First-principles data

crystal & symmetry & case & method & remark & result \\
\hline
aluminium & Fm-3m & B interstitial at the (111) ISF, relative to its lowest site in the bulk & r2SCAN (VASP) & not checked against measurements & site energy ΔE for 6-fold Al coordination, 0.0 Å from the central plane of the planar defect -0.475 eV; site energy ΔE for 6-fold Al coordination, 2.4 Å from the central plane of the planar defect -0.249 eV; site energy ΔE for 6-fold Al coordination, 4.6 Å from the central plane of the planar defect -0.032 eV \\
wurtzite-type ZnO & - & (0001) film at +1% biaxial strain & LDA & not checked against measurements & basal-plane static dielectric constant at fixed strain 9.56; c-axis static dielectric constant, strain-clamped 10.34 \\
Ir_Pt point defect in suspended monolayer 1T-PtS2 & - & - & HSE06 & such sites, shapes and spins missed their lab check & net spin magnetic moment (q = +1) 2 μB; nearest-neighbor Ir–S distance in charge state +1 2.30 angstrom; Bader partial charge on the Ir atom, cell charge +1 0.71 e; net spin magnetic moment (q = 0) 1 μB; nearest-neighbor Ir–S distance in charge state 0 2.36 angstrom; Bader partial charge on the Ir atom, cell charge 0 0.75 e \\
monoclinic P21/c HfO2 with 12.5% cation-site B doping and 3.12% of O sites vacant for charge compensation & - & stress-free, one quasi-random Hf28B4O62 cell & PBEsol & not checked against measurements & orientationally averaged ε_∞ 4.62 \\